DFT results

| Compound | Space group | Method | Remark | Magnetization M [μ_B/atom] |
|---|---|---|---|---|
| Co2TcO4(OH)3 | P21/m | r2SCAN+U+rVV10 | the magnetic order is undecided | 0.46 |
| Be2Si4C5 | P42/nmc | r2SCAN | - | 0.00 |
| Zn13VO14 | P3 | r2SCAN | the magnetic order is undecided | 0.07 |
| LuNi3Cu2 | R3m | r2SCAN | - | 0.00 |
| lanthanum orthotellurate | P321 | r2SCANh | - | 0.00 |
| Ag2CrVSe4 | Cm | r2SCAN+rVV10 | the magnetic order is undecided | 0.62 |
| Cu2Mg22MnO28 | C2/m | r2SCAN+U | the magnetic order is undecided | 0.00 |
| SmAgTe2 | P3m1 | r2SCAN+rVV10 | 4f moments left out | 0.00 |
| PtCuZn2 | I4/mmm | r2SCAN | - | 0.00 |
| SrGeOSe2 | P212121 | r2SCAN+rVV10 | - | 0.00 |
| Nb5Te2Br8 | C2/m | r2SCAN+D4 | the magnetic order is undecided | 0.00 |
| La2UO6 | Fddd | HSE06 | - | 0.00 |